Computed values

ceria (CeO2) [Fm-3m]
functional: TPSS
calculated bandgap energy: 2.0 eV
lab value: band gap = 3.2 eV (approximate value)

Hg2ZnSeTe2 (100) [#119], 4.5 Å thick film
functional: LDA
calculated bandgap energy: 1.4 eV

Na3AgO [#221]
functional: HSE06@PBE
calculated bandgap energy: 0.5 eV

B2 CsBr
functional: HSE06@PBE
calculated bandgap energy: 5.3 eV
lab value: band gap = 7.3 eV